DFT (r2SCAN) gives LaTaAsO (P4/nmm) (on the lattice of LaTaPO) a D(E) averaged from about 0.2 eV below to about 0.2 eV above EF of 0.414 states/eV per atom.
r2SCAN+SOC predicts that rhombohedral InGeTe2 (R-3m, no. 166) (uniaxial strain ∥ [1-100]: +1%) has a D(E) averaged from about 0.2 eV below to about 0.2 eV above EF of 0.391 states/eV per atom, a Fermi velocity averaged over the Fermi surface of 7.587 10⁵ m/s, an elastic strain energy of 0.456 meV atom⁻¹ and an axial stress under uniaxial loading (tensile positive) of 0.499 GPa.
WC predicts that trigonal MgLuNi2P2 (P-3m1, no. 164) (constrained to the MgLaNi2P2 lattice) has a D(E) averaged from about 0.2 eV below to about 0.2 eV above EF of 0.615 states/eV per atom.
rev-vdW-DF2 predicts that monoclinic W2NbC2Si (Cm, no. 8) (remark: doubtful: the cell isn't fully relaxed) has a D(E) averaged from about 0.2 eV below to about 0.2 eV above EF of 0.536 states/eV per atom.
WC predicts that RuB2-type osmium diboride ((001) in-plane biaxial strain of -1%) has a D(E) averaged from about 0.2 eV below to about 0.2 eV above EF of 0.198 states/eV per atom.
DFT (PBEsol) predicts that tetragonal Hf2CO (P4/nmm, no. 129) has a D(E) averaged from about 0.2 eV below to about 0.2 eV above EF of 0.336 states/eV per atom, a VRH Young's modulus of 247.0 GPa, an elastic stiffness constant C11 of 396.1 GPa, an elastic stiffness constant C12 of 194.4 GPa, an elastic stiffness constant C13 of 91.76 GPa and an elastic stiffness constant C33 of 493.4 GPa.
hybrid DFT (HSE06) predicts that monoclinic Y2PdSn3 (Cm, no. 8) has a D(E) averaged from about 0.2 eV below to about 0.2 eV above EF of 0.462 states/eV per atom.
rVV10 gives triclinic ZrAuCl6 (P-1, no. 2) ((010) in-plane biaxial strain of -3%) a D(E) averaged from about 0.2 eV below to about 0.2 eV above EF of 0.587 states/eV per atom, an elastic strain energy of 10.49 meV atom⁻¹ and a mean in-plane stress σ∥ (positive = tensile) of -2.283 GPa.